Task: estimate the WC result for Cu8LiZn5 (space group C2/m) (remark: doubtful: it includes the strain energy of another functional's geometry).
Answer: energy of mixing from Cu4Zn3 and Cu4Li3 in the Immm structure -17.41 meV/atom